DD-RSH-CAM gives La replacing Zn in MgZnSe2 [P-4m2] (alloy with an ordered atomic arrangement) (remark: this charge state isn't settled) a nearest-neighbor La-Se distance (charge state +1) of 2.83 Å, a Δr(La) from the lattice site, q = +1 of 0.02 Å, a nearest-neighbor La-Se distance (charge state -1) of 2.84 Å and a Δr(La) from the lattice site, q = -1 of 0.22 Å.